When dicarbonyl(cyclopentadienyl)cobalt adsorbed on TiN (100), bare (1.16 nm² of surface per supercell) is calculated with r2SCAN+rVV10 (remark: the adsorbed molecule has a nearly broken bond), the shortest cobalt–nitrogen distance, from the molecule to the surface is 1.93 Å, the shortest carbon–titanium distance, from the molecule to the surface is 2.64 Å, the maximum fractional increase in the molecule's Co-C bond length upon adsorption is 115 % and the net molecular charge in the adsorbed state (Bader partitioning) is -1.03 e.